Calculated properties

* HfTiSe4 in P2/m, monoclinic: optB86b-vdW magnetic moment per atom 0.00 μB/atom
* antipovite (Cu5O2(PO4)2): r2SCAN+U magnetic moment per atom 0.00 μB/atom
* Nb2Cu in Fmmm: DFT (PBEsol) magnetic moment per atom 0.00 μB/atom
* Ca3La2Ag3NbF18 in Pm, monoclinic: r2SCAN meta-GGA (remark: the magnetic order is undecided) magnetic moment per atom 0.07 μB/atom
* MnAl2Si in P2_1/c, monoclinic: r2SCAN+rVV10 magnetic moment per atom 0.00 μB/atom
* Bi2Se3 in R-3m, rhombohedral: HSE06+D3 magnetic moment per atom 0.00 μB/atom
* Ti2ZnB2 in Cmmm: DFT (PBEsol) magnetic moment per atom 0.00 μB/atom
* TaMoBe4 in P-3m1: r2SCAN meta-GGA magnetic moment per atom 0.00 μB/atom
* Ni5SiB in P4/mmm, tetragonal: r2SCAN meta-GGA (remark: the magnetic order is undecided) magnetic moment per atom 0.06 μB/atom
* Y3SnSe2 in C2/c, monoclinic: r2SCAN+rVV10 magnetic moment per atom 0.00 μB/atom
* Ag2O3 in Fdd2, orthorhombic: HSEsol magnetic moment per atom 0.00 μB/atom
* Cu32MgCd15O64 in I-4, tetragonal: r2SCAN+U magnetic moment per atom 0.00 μB/atom